Formula & Space group & Case & Theory & Remark & Result \\
\hline
cassiterite (tin dioxide) & - & Tc_Sn center, charge +2, spin 1/2, about D2h symmetry, nucleus: O with 1 Tc at 1.93 Å and 2 Sn at 2.14 to 2.17 Å, 1.93 Å from the atom with the most spin, mean of 4 alike & r2SCAN on HSE06 geometries & - & eQV_zz/h at the ¹⁷O nucleus 2.80 MHz; atomic spin population (Voronoi partitioning) 0.028 electrons \\
amorphous Ga-Zn-O with Ga:Zn = 1:2 & - & O atom (bonded to 1 Ga and 2 Zn; 2.83 Å from the defect) at interstitial H (charge -1; as H on metal; nearest metals Zn at 1.7 Å, Ga at 1.7 Å, Ga at 2.7 Å, Zn at 2.8 Å and Zn at 3.1 Å) & r²SCAN & such values missed their lab check; a learned potential made the glass; usually not the lowest form at this charge & NQCC C_Q for ¹⁷O 4.06 MHz; EFG asymmetry parameter η 0.48 \\
gaseous Ru(CO)(tBu-dad)⁻ & - & doublet, anion of: carbonyl(1,4-di-tert-butyl-1,4-diazabutadiene)ruthenium & ωB97X-D3(BJ) & - & ZPE 8.059 eV \\
cubic boron arsenide & F-43m, no. 216 & B-site P at the 90° As-core Shockley partial, Burgers vector 1/6⟨112⟩, line along ⟨110⟩, glide plane (111), core structure: glide set, with the double-period reconstruction, one defect per 13.5 Å of line & HSE06 on r2SCAN geometries & not checked against measurements; includes the potential of a charged line, which depends on the cell; an electronic state is unsure & ε(+1/-2) − E_VBM,bulk at the core 0.22 eV \\
6-layer stack of BN in Ab Ca Bc Ca Ab Bc stacking & - & sites lettered from the bottom, anions in capitals & DFT-LDA & not checked against measurements & V_2 − V_1 (mean electrostatic potential at each layer's atoms, layers numbered from the bottom) -131.3 mV; V_3 − V_2 (mean electrostatic potential at each layer's atoms, layers numbered from the bottom) -142.7 mV; V_4 − V_3 (mean electrostatic potential at each layer's atoms, layers numbered from the bottom) 142.7 mV; V_5 − V_4 (mean electrostatic potential at each layer's atoms, layers numbered from the bottom) 147.6 mV; V_6 − V_5 (mean electrostatic potential at each layer's atoms, layers numbered from the bottom) 131.3 mV \\
(CH3)3CNH2 adsorbed on the Ru(0001) surface precovered with 11.8 × 10^14 F atoms/cm² & - & 1.02 nm² cell & optB88-vdW//rev-vdW-DF2 & the same calculation in rev-vdW-DF2 missed its lab check on clean surfaces & surface binding energy of the adsorbate, E_b (negative if bound) -2.04 eV; adsorption energy relative to that on the clean surface (positive = destabilized) -0.56 eV \\
the gas-phase abstraction PtCl2(CO)2 + GeH3 → PtCl(CO)2 + GeH3Cl & - & - & r2SCAN-D4//ωB97X-D3(BJ) & the same calculation in ωB97M-V missed its lab check on transition metals' reaction enthalpies; strong spin-orbit coupling is left out & ΔH_rxn at 298 K -77.4 kJ mol⁻¹ \\
monolayer ZrS2 on a polar monolayer of α-In2Se3-type Al2Se3 & - & 1×1 on 1×1 cells, the polar layer strained to fit, the polar layer's dipole towards ZrS2, which lies on its fourfold side & r2SCAN+rVV10 & not checked against measurements; rough, as the gap is nearly or fully closed & valence band maximum at 0.20 of the way from Γ to M relative to the upper vacuum level -5.309 eV; VBM weight on layer 1 from the bottom 100 %; VBM weight on layer 2 from the bottom 0.00 %; conduction band edge at M with respect to the vacuum level above the slab -5.308 eV; fraction of the CBM state localized on layer 1 from the bottom 1 %; fraction of the CBM state localized on layer 2 from the bottom 99 % \\
gallium nitride & - & V_N–Be_Ga center, charge 0, C3v symmetry, local vibrational mode: the 2nd highest of 3, 2-fold degenerate, in a phonon gap & PBEsol at r2SCAN's lattice & its lab check passed, but had no case like this & harmonic vibrational frequency 441 cm^-1 \\
aqueous-phase reaction Si(CH2NH2)(OH)2-OSiH3 + H3PO4 breaking the Si-O bond (cluster model of a low-k film or silane monolayer) & - & 3 further explicit waters, etchant at 1 mol/L, associative path & ωB97M-V/SMD//B3LYP-D4 & this method missed its lab check & electronic energy of the pre-reaction complex with respect to the separated reactants -117.7 kJ mol⁻¹; ΔE_elec of TS1 (Si-O formation) vs. separated reactants -98.4 kJ mol⁻¹; E_elec rel. to isolated reactants (INT, adduct) -108.6 kJ mol⁻¹; electronic energy of the second transition state (Si–O bond breaking with hydrogen transfer) with respect to the isolated reactants -65.6 kJ mol⁻¹; electronic energy of the post-reaction complex with respect to the separated reactants -106.5 kJ mol⁻¹ \\
amorphous In2O3 & - & O atom (bonded to 4 In; 2.34 Å from the defect) at interstitial H (charge -1; as a hydroxyl; nearest metals In at 2.6 Å, In at 2.7 Å, In at 2.8 Å, In at 2.8 Å and In at 2.9 Å) & HSE06 on r2SCAN geometries & such values missed their lab check; a learned potential made the glass; metals trap two of the electrons, and in HSE06 such forms are almost never as stable as charge +1; includes a lasting rearrangement of the glass & NQCC C_Q for ¹⁷O 1.96 MHz \\
cubic niobium carbide & Fm-3m, no. 225 & Ag_Nb center, rich limits set by the pure elements or spontaneous vacancies, ignoring other compounds & optB86b-vdW on r2SCAN geometries & not checked against measurements & Ag impurity formation energy in the Nb-rich limit, referenced to bulk Ag 4.72 eV; Ag impurity formation energy in the C-rich limit, referenced to bulk Ag 4.60 eV \\
wet chemical oxidation of the Cd-Te bond in CdTe (cluster model Cd(OH)(H2O)2-TeH) by aqueous H2O2 & - & 3 further explicit waters, etchant at 1 mol/L, multistep oxidation & PBE0-D3(BJ)/SMD//B3LYP-D4 & this method missed its lab check; B3LYP-D4 and ωB97M-V disagree, so the saddle may be misplaced; the metal has fewer neighbors than in many solids, so may react far more easily than its film; the metal may hold too few waters; ωB97M-V's barriers on metals are below measured ones & overall free-energy barrier ΔG‡ (25 °C, largest climb from the reactants or any earlier minimum, even an off-pathway one) 80.7 kJ mol⁻¹; log10 of the reaction rate per bond in 1/s from the Eyring equation at 25 °C with 1 M etchant -1.3 \\
P interstitial in a-NbN & - & relaxed from the largest voids, mean over sites & r²SCAN & a learned potential made the glass & electrons lost by P at its resting site (Bader analysis) -0.56 e; V_B(P), relaxed site 17.0 Å^3; magnetic moment of P at rest 0 μ_B; shortest P–X distance (X = any atom), relaxed geometry 2.10 angstrom \\
beta-Si3N4 & P63/m & Ir on Si's site, charge -1, spin 1, about Cs symmetry, nucleus: Si with 4 N at 1.66 to 1.76 Å, 2.98 Å from the atom with the most spin, mean of 2 alike & HSE & the ground state is unsure & atomic spin population (Voronoi partitioning) 0.024 electrons; integrated s spin density inside the atomic PAW sphere 0.002 electrons; p-orbital spin population in the atom's PAW sphere 0.003 electrons; d-projected spin magnetization within the atom's PAW sphere 0.008 electrons \\
α-cristobalite SiO2(101) slab with 4.9 single Si–OH groups per square nanometer of surface & - & reaction O-SiH2(SiH3)* + NH3 → O-SiH2(NH2)* + SiH4 (co-reactant's ligand exchange; following O-H* + Si3H8 → O-SiH2(SiH3)* + SiH4; the grafted Si is bonded to one O of the surface), 1.63 nm² cell & RPBE//r2SCAN+rVV10 & r2SCAN+rVV10 missed its lab check on barriers; a higher saddle may lie on the way & E(TS) − E(adsorbed reactants) 1.71 eV; transition-state energy relative to the separated reactants 1.30 eV; activation barrier for the reverse reaction, starting from the adsorbed products 1.74 eV \\